1. wz-AlN, +2% biaxially strained (0001) film, concerted polarization flip through the flat-layered hexagonal structure: r2SCAN+rVV10 (remark: not checked against measurements) ferroelectric switching energy barrier 282.4 meV per formula unit
2. AlN (wurtzite), Sc content 33.3% of cation sites, biaxially strained (+3%) (0001) film, single Al32Sc16N48 SQS, coherent polarization reversal through the layered hexagonal phase: r2SCAN (remark: not checked against measurements) ferroelectric switching energy barrier 76.2 meV per formula unit, energy of the switched state relative to the initial state, with the dopant sites unchanged 1.2 meV per formula unit
3. Pca2_1 Hf0.5Zr0.5O2:(La,Si) with 6.25% La and 3.12% Si on the cation sublattice and 1.56% charge-compensating V_O on the O sublattice, zero external stress, one special quasi-random Zr15Hf14La2SiO63 cell, domain-wall-free switching with interchange of the spacer and polar layers: LDA (remark: not checked against measurements; includes an atom's hop to another site) ferroelectric switching energy barrier 41.2 meV per formula unit, energy of the switched state relative to the initial state, with the dopant sites unchanged -1.3 meV per formula unit, Psp (half the switching charge along c) 49.4 μC/cm2
4. polar orthorhombic (Pca21) HfO2 with La on 3.12% of the cation sites, Al on 3.12% of the cation sites and compensating vacancies on 1.56% of the O sites, stress-free, one quasi-random Hf30LaAlO63 cell, uniform polarization reversal through the tetragonal structure: LDA (remark: not checked against measurements; the tetragonal structure is distorted) ferroelectric switching energy barrier 50.4 meV per formula unit, energy of the switched state relative to the initial state, with the dopant sites unchanged 24.9 meV per formula unit, Psp (half the switching charge along c) 51.3 μC/cm2
5. wurtzite GaN with substitutional Zn on 18.8% of cations, charge-compensated by N vacancies on 6.25% of the N sublattice, fully relaxed, one Ga39Zn9N45 SQS, uniform switching through the layered hexagonal (P6_3/mmc) structure: PBEsol (remark: not checked against measurements) ferroelectric switching energy barrier 338.2 meV per formula unit, energy of the switched state relative to the initial state, with the dopant sites unchanged 13.9 meV per formula unit
6. ZrO2 (polar orthorhombic, No. 29) doped with Lu and Nb on 6.25% and 6.25% of the cation sites respectively, stress-free, single Zr28Lu2Nb2O64 special quasirandom structure, collective polarization reversal through the Pbcm intermediate with oxygen crossing the cation planes: HSE06 on r2SCAN+rVV10 geometries (remark: not checked against measurements) ferroelectric switching energy barrier 157.1 meV per formula unit
7. ZrO2 (polar orthorhombic, No. 29) doped with Sc and Nb on 6.25% and 6.25% of the cation sites respectively, 0 GPa, one Zr28Sc2Nb2O64 quasirandom supercell, spatially uniform +P to −P switching, tetragonal pathway: PBEsol (remark: not checked against measurements) ferroelectric switching energy barrier 40.3 meV per formula unit, energy of the switched state relative to the initial state, with the dopant sites unchanged -0.3 meV per formula unit, Psp (half the switching charge along c) 55.0 μC/cm2
8. polar orthorhombic (Pca21) HfO2, stress-free, uniform polarization reversal with the polar and spacer layers swapping roles: r2SCAN (remark: not checked against measurements; another path to the same state is lower) ferroelectric switching energy barrier 65.5 meV per formula unit
9. HfO2 (polar orthorhombic, No. 29) doped with Lu and Ta on 6.25% and 6.25% of the cation sites respectively, zero external stress, one special quasi-random Hf28Lu2Ta2O64 cell, domain-wall-free switching with interchange of the spacer and polar layers: HSE06 on r2SCAN+rVV10 geometries (remark: not checked against measurements; may be too low, as this method's own top may lie elsewhere; another path to the same state is lower) ferroelectric switching energy barrier 39.3 meV per formula unit
10. ZrO2:Ce (Pca2₁, Ce on 6.25% of cation sites), (111) thin film, in-plane biaxial strain +3%, one Zr30Ce2O64 quasirandom supercell, homogeneous ferroelectric switching with the path passing through the tetragonal polymorph: PBEsol (remark: not checked against measurements; probably an upper bound; the tetragonal structure is distorted) ferroelectric switching energy barrier 8.8 meV per formula unit
11. polar orthorhombic (Pca21) Hf0.5Zr0.5O2 with Ga on 3.12% of the cation sites, Sc on 3.12% of the cation sites and compensating vacancies on 1.56% of the O sites, stress-free, one quasi-random Hf15Zr15GaScO63 cell, uniform polarization reversal with oxygen crossing the cation planes, through Pbcm: r2SCAN+rVV10 (remark: not checked against measurements) ferroelectric switching energy barrier 135.4 meV per formula unit, energy of the switched state relative to the initial state, with the dopant sites unchanged -0.1 meV per formula unit, Psp (half the switching charge along c) 68.2 μC/cm2
12. wurtzite Al0.67Sc0.33N with substitutional Zn on 12.5% of cations, charge-compensated by N vacancies on 4.17% of the N sublattice, fully relaxed, one Al26Sc16Zn6N46 SQS, uniform switching through the layered hexagonal (P6_3/mmc) structure: LDA (remark: not checked against measurements) ferroelectric switching energy barrier 26.4 meV per formula unit, energy of the switched state relative to the initial state, with the dopant sites unchanged 21.5 meV per formula unit
13. Sc-doped wurtzite GaN with Sc on 33.3% of cation sites, filling adjacent (0001) planes one after another, stress-free conditions, Ga32Sc16N48 computational cell, concerted polarization reversal of the whole cell via the layered hexagonal geometry: r2SCAN (remark: not checked against measurements) ferroelectric switching energy barrier 239.4 meV per formula unit, energy of the switched state relative to the initial state, with the dopant sites unchanged -3.1 meV per formula unit
14. polar orthorhombic (Pca21) HfO2 with Al on 12.5% of the cation sites and Nb on 12.5% of the cation sites, stress-free, one quasi-random Hf24Al4Nb4O64 cell, uniform polarization reversal with the polar and spacer layers swapping roles: r2SCAN+rVV10 (remark: not checked against measurements) ferroelectric switching energy barrier 19.5 meV per formula unit, energy of the switched state relative to the initial state, with the dopant sites unchanged 7.9 meV per formula unit, Psp (half the switching charge along c) 36.8 μC/cm2
15. O-deficient orthorhombic Pca2_1 HfO2 with uncompensated vacancies on 3.12% of the O sites, polar–spacer layer exchange pathway, uniform ferroelectric switching in a Hf32O62 supercell at zero stress: r2SCAN (remark: not checked against measurements; another path to the same state is lower) ferroelectric switching energy barrier 86.2 meV per formula unit
16. wurtzite Al0.75Sc0.25N with Ga on 16.7% of the cation sites, (0001) film at +2% biaxial strain, one quasi-random Al28Sc12Ga8N48 cell, uniform polarization reversal through the layered hexagonal structure: PBEsol (remark: not checked against measurements) ferroelectric switching energy barrier 172.3 meV per formula unit, energy of the switched state relative to the initial state, with the dopant sites unchanged 3.9 meV per formula unit
17. polar orthorhombic (Pca21) HfO2 with Ce on 12.5% of the cation sites, with the dopants filling adjacent cation planes in turn, normal to the polar phase's a axis, stress-free, Hf28Ce4O64 cell, uniform polarization reversal with the polar and spacer layers swapping roles: r2SCAN (remark: not checked against measurements; another path to the same state is lower) ferroelectric switching energy barrier 58.2 meV per formula unit
18. polar orthorhombic (Pca21) Hf0.5Zr0.5O2 with Y on 3.12% of the cation sites and Ta on 3.12% of the cation sites, stress-free, one quasi-random Hf15Zr15YTaO64 cell, uniform polarization reversal with the polar and spacer layers swapping roles: r2SCAN (remark: not checked against measurements; another path to the same state is lower) ferroelectric switching energy barrier 62.7 meV per formula unit
19. GaN (wurtzite), Lu content 8.33% of cation sites, biaxially strained (0%) (0001) film, single Ga44Lu4N48 SQS, coherent polarization reversal through the layered hexagonal phase: r2SCAN (remark: not checked against measurements) ferroelectric switching energy barrier 507.6 meV per formula unit, energy of the switched state relative to the initial state, with the dopant sites unchanged 0.1 meV per formula unit, Psp (half the switching charge along c) 128.2 μC/cm2
20. polar orthorhombic ZrO2 (space group 29) with cation-site Sc at 6.25% and compensating O vacancies on 1.56% of the O sublattice, (001) layer under equibiaxial strain of -3%, one Zr30Sc2O63 special quasi-random cell, domain-wall-free switching with interchange of spacer and polar sublayers: r2SCAN (remark: not checked against measurements) ferroelectric switching energy barrier 41.6 meV per formula unit, energy of the switched state relative to the initial state, with the dopant sites unchanged 19.9 meV per formula unit, Psp (half the switching charge along c) 57.0 μC/cm2
21. polar orthorhombic (Pca21) ZrO2 with Y on 6.25% of the cation sites and compensating vacancies on 1.56% of the O sites, (001) film at +2% biaxial strain, one quasi-random Zr30Y2O63 cell, lowest unconstrained path found for polarization reversal in 32 formula units: HSE06 on r2SCAN+rVV10 geometries (remark: not checked against measurements; the path passes a structure below both polar states) ferroelectric switching energy barrier 1.1 meV per formula unit
22. polar orthorhombic ZrO2 (space group 29) with cation-site Sr at 3.12% and compensating O vacancies on 1.56% of the O sublattice, (001) film, +3% biaxial strain, Zr31SrO63 SQS cell, homogeneous polarization switching via Pbcm with O crossing the cation planes: r2SCAN+rVV10 (remark: not checked against measurements) ferroelectric switching energy barrier 141.9 meV per formula unit, energy of the switched state relative to the initial state, with the dopant sites unchanged 0.0 meV per formula unit, Psp (half the switching charge along c) 71.4 μC/cm2
23. Sn-doped, O-deficient polar orthorhombic Pca2_1 Hf0.5Zr0.5O2 with Sn on 6.25% of cation sites and uncompensated vacancies on 3.12% of O sites, stress-free, single Hf15Zr15Sn2O62 special quasirandom structure, collective polarization reversal through the Pbcm intermediate with oxygen crossing the cation planes: r2SCAN+rVV10 (remark: not checked against measurements) ferroelectric switching energy barrier 130.1 meV per formula unit, energy of the switched state relative to the initial state, with the dopant sites unchanged 2.4 meV per formula unit, Psp (half the switching charge along c) 66.2 μC/cm2
24. polar orthorhombic Hf0.5Zr0.5O2 (space group 29) with cation-site Cr at 6.25% and compensating O vacancies on 1.56% of the O sublattice, stress-free, single Hf15Zr15Cr2O63 special quasirandom structure, collective polarization reversal through the Pbcm intermediate with oxygen crossing the cation planes: LDA (remark: not checked against measurements) ferroelectric switching energy barrier 178.3 meV per formula unit, energy of the switched state relative to the initial state, with the dopant sites unchanged 28.5 meV per formula unit, Psp (half the switching charge along c) 73.5 μC/cm2
25. Al0.75Sc0.25N (wurtzite), Ga content 8.33% of cation sites, biaxially strained (+2%) (0001) film, single Al32Sc12Ga4N48 SQS, coherent polarization reversal through the layered hexagonal phase: HSE06 on r2SCAN+rVV10 geometries (remark: not checked against measurements) ferroelectric switching energy barrier 181.6 meV per formula unit
26. Hf0.5Zr0.5O2 (polar orthorhombic, No. 29) doped with Ca and Nb on 6.25% and 12.5% of the cation sites respectively, zero external stress, one special quasi-random Hf13Zr13Nb4Ca2O64 cell, domain-wall-free switching with interchange of the spacer and polar layers: LDA (remark: not checked against measurements) ferroelectric switching energy barrier 48.4 meV per formula unit, energy of the switched state relative to the initial state, with the dopant sites unchanged 4.8 meV per formula unit, Psp (half the switching charge along c) 57.0 μC/cm2
27. polar orthorhombic (Pca21) HfO2 with Ta on 3.12% of the cation sites and N on 1.56% of the anion sites, stress-free, one quasi-random Hf31TaO63N cell, uniform polarization reversal with oxygen crossing the cation planes, through Pbcm: r2SCAN+rVV10 (remark: not checked against measurements) ferroelectric switching energy barrier 162.5 meV per formula unit, energy of the switched state relative to the initial state, with the dopant sites unchanged 3.2 meV per formula unit, Psp (half the switching charge along c) 67.9 μC/cm2
28. Hf0.5Zr0.5O2:Ce (Pca2₁, Ce on 18.8% of cation sites), stress-free, single Hf13Zr13Ce6O64 special quasirandom structure, collective polarization reversal through the Pbcm intermediate with oxygen crossing the cation planes: r2SCAN+rVV10 (remark: not checked against measurements) ferroelectric switching energy barrier 133.3 meV per formula unit, energy of the switched state relative to the initial state, with the dopant sites unchanged 2.1 meV per formula unit, Psp (half the switching charge along c) 73.2 μC/cm2
29. Nb-substituted orthorhombic Pca2_1 ZrO2 (Nb on 12.5% of cation sites) compensated by vacancies on 3.12% of cation sites, 0 GPa, one Zr27Nb4O64 quasirandom supercell, lowest of the unconstrained ferroelectric switching paths found, 32 formula units: LDA (remark: not checked against measurements) ferroelectric switching energy barrier 30.6 meV per formula unit
30. HfO2:Zr in the polar orthorhombic phase at 25% cation substitution, the dopants filling adjacent (100) cation planes in turn, mechanically free Hf24Zr8O64 cell, single-domain switching by way of Pbcm, oxygen traversing the cation layers: PBEsol (remark: not checked against measurements) ferroelectric switching energy barrier 161.3 meV per formula unit, energy of the switched state relative to the initial state, with the dopant sites unchanged 0.0 meV per formula unit, Psp (half the switching charge along c) 67.3 μC/cm2
31. wurtzite-structure ZnO containing 8.33 at.% lithium and 8.33 at.% gallium relative to total cations, 0 GPa, one Zn40Li4Ga4O48 quasirandom supercell, lowest of the unconstrained ferroelectric switching paths found, 48 formula units: r2SCAN+rVV10 (remark: not checked against measurements) ferroelectric switching energy barrier 53.1 meV per formula unit
32. V-substituted orthorhombic Pca2_1 ZrO2 (V on 12.5% of cation sites) compensated by vacancies on 3.12% of cation sites, 0 GPa, one Zr27V4O64 quasirandom supercell, spatially uniform +P to −P switching, tetragonal pathway: PBEsol (remark: not checked against measurements; the tetragonal structure is distorted) ferroelectric switching energy barrier 73.0 meV per formula unit, energy of the switched state relative to the initial state, with the dopant sites unchanged 44.7 meV per formula unit, Psp (half the switching charge along c) 40.0 μC/cm2